When the neutral H interstitial (H_i) in Ti3WMo2B4 [Amm2, #38] (30-atom supercell, elemental reference states) is calculated with SevenNet-0 (machine-learned potential), the defect formation energy is 0.0 eV.
We ran DFT (PBEsol) on Bi3SbO6 [Pc, #7] and found that its hole mass (harmonic mean over directions) is 1.559 m_e and its energy of mixing from Bi2O3 and Sb2O3 in the P21/c structure is -0.535 meV/atom.
When a (001)-oriented BaMgAg surface [Pnma, #62] (13.5-Å-thick slab) is calculated with HSE06 hybrid DFT, the work function is 2.3 eV.
We ran HSE06 hybrid DFT on Zr2TiSiO8 [Pm] and found that its calculated band gap is 4.3 eV.
When a (10-10)-oriented Ca3IrAl3Si2 surface [P-62m, #189] (5.9-Å-thick slab) is calculated with r2SCAN meta-GGA, the density of states within about 0.2 eV of the Fermi level is 1.157 states/eV per atom.
When a (100)-oriented Ca2MgPAs surface [Cmc2_1, #36] (8.4-Å-thick slab) is calculated with r2SCAN meta-GGA, the electron affinity is 2.8 eV.
We ran DFT (PBEsol) on the (110) surface of Pd2Bi [Cmc21] (10.1 Å film) and found that its work function is 4.3 eV.
When Li substituting for Sn in Pb3SnSe2Te2 [P4mm] (1 in 4) is calculated with r²SCAN+rVV10, the substitution energy is -1.1 eV.